Compound  System  Theory  Remark  Activation barrier from the adsorbed state [eV]  TS energy relative to separated reactants [eV]
(101) surface of α-cristobalite SiO2 at a coverage of 4.9 NH2 nm⁻²  reaction BuSH → SBu* + H* (by S-H scission, opening one of the surface's Si-O bonds; BuSH = butanethiol), 1.63 nm² periodic slab model  optB88-vdW//r2SCAN+rVV10  r2SCAN+rVV10 missed its lab check on barriers; the slab has a lower form; the surface is metastable, as it has a lower form  1.98  1.18